## low-density a-InGaZnO4 (ρ = 4.75 g/cm³), O atom (neighbours Ga at 1.94 Å (which has 4 O), In at 2.10 Å (4 O), In at 2.11 Å (5 O); 3.02 Å from the defect) at an O vacancy (charge +1; the missing O was bonded to 3 In; nearest metals In at 1.8 Å, In at 2.0 Å, In at 2.2 Å, Zn at 3.2 Å and Zn at 3.4 Å)
HSE06 on r²SCAN geometries results
remark: a learned potential made the glass; this form is never the stable one in HSE06
net s spin on the atom (in its PAW sphere): 0.008 electrons
net p spin on the atom (in its PAW sphere): 0.061 electrons